[DFT (r2SCAN)] ILiMgTe (R3m) (remark: doubtful): hole effective mass (harmonic mean over directions) = 0.536 m_e
[mBEEF] As2Lu3S (P-3m1): calculated band-gap energy = 0.00 eV
[DFT (r2SCAN)] AlGaN3Sc (P3m1): hole effective mass (harmonic mean over directions) = 0.688 m_e
[MACE-MPA-0 (machine-learned potential)] CuPd2Sn (Fm-3m): formation energy per atom = -0.40 eV per atom
[PET-OMat-S (machine-learned potential)] IO6PtRb (P312), -0.8% (11-20) biaxial strain: atomic volume = 17.0 Å³/atom
[DFT-PBEsol] As2Ga4PSb (I-4): atomic volume = 23.3 Å³/atom
[rMS-RPBEl] Hf3Mo (Immm), on the lattice of Ti3Mo: mean density of states in a window of roughly ±0.2 eV centred on EF = 1.012 states/eV per atom, mean Fermi velocity ⟨vF⟩ = 4.363 10⁵ m/s
[HISS] In3AlAs2P2 (Pmm2): atomic volume = 25.1 Å³/atom
[DFT (r2SCAN)] ZnSc2SeS3 (Cm): atomic volume = 25.8 Å³/atom
[DFT (r2SCAN)] orthorhombic osmium diboride: largest Os–ligand distance in the first coordination shell = 2.296 angstrom
[r2SCANh] PbTa2O6 (lead metatantalate) (P4/mmm): calculated Eg^dir = 3.853 eV
[EV93] CoP2O6 (cobalt(II) metaphosphate) (P-31m) (remark: not the ground state; doubtful): hole effective mass (harmonic mean over directions) = 7.234 m_e